Computed values

ωB97M-V//ωB97X-D3(BJ) run on gas-phase dissociative ionization e⁻ + ZnEt(NH2) → ZnEt + NH2⁺ + 2 e⁻ (remark: not checked against measurements) finished: Eth (thermochemical, 0 K) = 14.70 eV
B3LYP-D4/C-PCM run on 2nd Si-N hydrolysis intermediate (Si nitride model cluster: SiH(OH)2-NHSiH3, assisting species: H3PO4, solvent: water), 3 further explicit waters, etchant at 1 mol/L, associative path; at this point: adduct finished: Si–N distance to the leaving group = 2.076 Å
transition-state theory on r2SCAN+rVV10 run on one O atom on free-standing pristine graphene (remark: not checked against measurements; bonds of the sheet break open; the atom probably desorbs more easily than it passes; rough, by a factor of ten or more; no tunnelling) finished: base-10 logarithm of the through-sheet barrier-crossing rate in s⁻¹ (from the landing position, 25 °C) = -76.4, log10 of the prefactor for crossing the barrier through the sheet in s⁻¹ (from where it lands, 25 °C) = 12.4, base-10 logarithm of the through-sheet barrier-crossing rate in s⁻¹ (from the landing position, 400 °C) = -26.6, log10 of the prefactor for crossing the barrier through the sheet in s⁻¹ (from where it lands, 400 °C) = 12.7
DFT-r2SCAN run on elemental silver in Fm-3m, no. 225, P_Ag at the unstable stacking fault along the 1/6[11-2] slip path on (111) finished: net atomic charge of P from Bader analysis, site nearest the fault plane = -0.49 e, dNN(P), site closest to fault plane = 2.806 Å, net atomic charge of P from Bader analysis, far from the fault = -0.49 e, distance between P and its closest neighboring atom, far from the fault = 2.892 Å, relaxation volume Ω_rel in the bulk-like region distant from the fault = -1.2 Å^3
DFT-r2SCAN run on β-Si3N4 in P63/m, interstitial H, net spin 1 μB at charge 0 and 0 μB at charge -1, in a metastable form at charge -1 (remark: one charge is never the lowest (negative U); such values missed their lab check) finished: Franck–Condon relaxation energy in charge state 0 after a vertical transition from charge state -1 = 1.91 eV, Franck–Condon relaxation energy in charge state -1 after a vertical transition from charge state 0 = 1.56 eV
r2SCAN+rVV10 run on Ru (0001), bare, reaction Ru(dmbd)(CO)3 → C9H9O3Ru* + H* (by C-H scission; Ru(dmbd)(CO)3 = tricarbonyl(2,3-dimethylbutadiene)ruthenium) at a full inhibitor layer of ethanol (bound by EtOH → C2H5O* + ½ H2; 5.7 per nm²), 1.57 nm² cell (remark: not checked against measurements; an unconfirmed saddle; the inhibitors move aside, over an unknown barrier) finished: transition-state energy relative to the separated reactants = 1.42 eV, activation barrier from the adsorbed state = 1.90 eV, ΔETS, inhibited minus uninhibited surface, each at its best site = 5.27 eV
LAK on r2SCAN geometries run on reduced-density amorphous InGaZnO4 (ρ = 4.75 g cm⁻³), Ga atom (neighbours O at 1.80, 1.80, 1.86 and 1.97 Å; nearest metal Zn at 2.96 Å; 2.42 Å from the defect) at interstitial H (charge +1; as a hydroxyl; nearest metals Ga at 2.4 Å, In at 2.6 Å, Zn at 2.8 Å, Ga at 3.2 Å and Zn at 3.3 Å) (remark: such values missed their lab check; a learned potential made the glass) finished: nuclear quadrupole coupling constant C_Q of ⁷¹Ga = 27.4 MHz, asymmetry ηQ of the quadrupole coupling tensor = 0.42
ωB97M-V//PBE0-D3(BJ) run on the gas-phase reaction Al(SiH3)Cl2 → AlCl2 + SiH3 (remark: not checked against measurements) finished: bond dissociation enthalpy at 298 K = 299.7 kJ/mol, reaction free energy at 298 K and 1 bar = 252 kJ/mol, reaction free energy at 500 K and 1 bar = 219 kJ/mol, reaction free energy at 700 K and 1 bar = 186 kJ/mol